Computed values

compound; system; theory; remark; core-level C 1s binding-energy shift (relative to C bonded to 2 H, O and C in gaseous Hf(OEt)4) [eV]
silanol-terminated SiO2 (α-cristobalite, (101) face) with 4.9 single ≡Si–OH sites per nm²; "C atom (in C8H21HfO4; bonded to 2 H, O and C; C-O 1.45 Å, C-C 1.51 Å) of reacted Hf(OEt)4 (turned into C8H21HfO4 (with H from the slab, on O)), 0.61 nm⁻² coverage"; PBEsol ΔSCF on r2SCAN+rVV10 geometries; "not checked against measurements; other products may be lower"; 0.14